Ac<sub>2</sub>HfO<sub>2</sub>N<sub>2</sub> (I4/mmm) by r²SCAN -> atomic volume 16.5 A^3/atom
Rb<sub>2</sub>AgMg<sub>2</sub>F<sub>7</sub> (I4/mmm) by r²SCAN -> atomic volume 14.3 A^3/atom
La<sub>10</sub>NiSi<sub>5</sub> (Fmm2) by r²SCAN -> atomic volume 28.2 A^3/atom
CrTa<sub>6</sub>C<sub>3</sub>S<sub>6</sub> (C2/m) by r²SCAN -> atomic volume 15.3 A^3/atom
LaFeGeSi (P21/m) by r²SCAN -> atomic volume 19.1 A^3/atom
Ga5AlSn (P4/mmm) by r²SCAN -> atomic volume 19.8 A^3/atom
Zr<sub>3</sub>CS<sub>3</sub> (P2<sub>1</sub>/m) by r²SCAN -> atomic volume 18.3 A^3/atom
CuHgMnSnSe<sub>4</sub> (I-4) by r2SCAN+rVV10 -> atomic volume 26.1 A^3/atom